Calculated properties

Calculations on the (10$\bar{1}$1) surface of Lu$_2$Ni$_9$Sc (R3m, rhombohedral) with r²SCAN yield a surface energy γ of 2.11 J/m^2.
With r²SCAN, we obtain for the (100) surface of Ga$_3$ZnZr$_3$ (C2/m, monoclinic) a surface energy γ of 1.81 J/m^2.
With r²SCAN, we obtain for the (104) surface of Co$_4$FeMn$_3$ (P4/mmm, tetragonal) a surface energy γ of 2.48 J/m^2.
With r²SCAN, we obtain for the (100) surface of Se$_4$SiZn$_2$ (I$\bar{4}$, tetragonal) a surface energy γ of 0.44 J/m^2.
Calculations on the (010) surface of Bi$_{15}$O$_{24}$Y (Pm, monoclinic) with r²SCAN+rVV10 yield a surface energy γ of 0.56 J/m^2.
With r²SCAN, we obtain for the (100) surface of Hf7Cu10 (Cmce) a surface energy γ of 2.08 J/m^2.
Calculations on the (101) surface of Cl$_5$Tl$_3$Zn (I4/mcm, tetragonal) with r²SCAN yield a surface energy γ of 0.15 J/m^2.
With r²SCAN, we obtain for the (11$\bar{2}$1) surface of P$_6$Ta$_5$ (P6$_3$/mcm, hexagonal) a surface energy γ of 1.23 J/m^2.
Calculations on the (100) surface of CrGaO$_3$ (C2/c, monoclinic) with r²SCAN yield a surface energy γ of 1.26 J/m^2.
Calculations on the (130) surface of CdK$_2$Te$_2$ (Ibam, orthorhombic) with r²SCAN+rVV10 yield a surface energy γ of 0.29 J/m^2.
With r²SCAN, we obtain for the (103) surface of BaPtSi$_3$ (I4mm, tetragonal) a surface energy γ of 0.89 J/m^2.
With r²SCAN+rVV10, we obtain for the (0001) surface of La2TeI2 (P-3m1) a surface energy γ of 0.10 J/m^2.